According to CHGNet 0.3.0 (machine-learned potential), the (001) face of naquite (FeSi) (film 6.6 angstroms in thickness) has an E_surf of 0.94 J m-2.

At the DFT-PBEsol level, the (110) PdCo surface in Pmmm (film 6.4 angstroms in thickness) shows an E_surf of 1.91 J m-2.

Experiment gives Cu (Fm-3m) a mean surface energy of 1.78 J/m². At the DFT-PBE level, the (311) Cu surface (film 10.7 angstroms in thickness) (remark: doubtful: it includes the strain energy of another functional's geometry) shows an E_surf of 1.71 J m-2.

According to PET-OMat-S (machine-learned potential), the (010) TiNb2C3 surface in Immm (film 6.7 angstroms in thickness) has an E_surf of 1.34 J m-2.

According to DFT-r2SCAN, the (100) PtSnTe4 surface in C2/m (film 16.4 angstroms in thickness) (remark: doubtful: it includes the strain energy of another functional's geometry) has an E_surf of 0.02 J m-2.

According to WC, the (11-20) Ga2NP surface in P3m1 (film 7.0 angstroms in thickness) (remark: doubtful: it includes the strain energy of another functional's geometry) has an E_surf of 0.47 J m-2.

Experiment gives W (Im-3m) a mean surface energy of 3 J/m². At the revPBE level, the (111) W surface (film 6.4 angstroms in thickness) (remark: doubtful: it includes the strain energy of another functional's geometry) shows an E_surf of 3.56 J m-2.

At the DFT-PBE level, the (110) fluorite-type CoSi2 surface (film 3.8 angstroms in thickness) (remark: doubtful: it includes the strain energy of another functional's geometry) shows an E_surf of 1.57 J m-2.

According to DFT-PBE, the (11-20) surface of HfTiTaN3 in P3m1 (7.7 Å film) (remark: doubtful: it includes the strain energy of another functional's geometry) has an E_surf of 2.58 J m-2.

At the DFT-PBE level, the (100) TiGeSi surface in Fdd2 (film 6.2 angstroms in thickness) shows an E_surf of 1.78 J m-2.

At the PET-OMat-S (machine-learned potential) level, the (001) α-MoSi2 surface in I4/mmm (film 3.9 angstroms in thickness) shows an E_surf of 2.17 J m-2.

According to DFT-PBEsol, the (010) Al4Co3 surface in Cm (film 6.8 angstroms in thickness) has an E_surf of 2.37 J m-2.